1. CHfNZr in P4/mmm, neutral N-site vacancy, 32-atom cell, μi = μi(pure element): DFT (PBE) (remark: doubtful: it includes the strain energy of another functional's geometry) defect formation energy 3.56 eV
2. GeSi in P3m1, neutral Ge interstitial, +1.5% biaxial strain in the (0001) plane (cubic {111}), 24-atom supercell, Ge-rich conditions: SevenNet-0 (machine-learned potential) defect formation energy 2.24 eV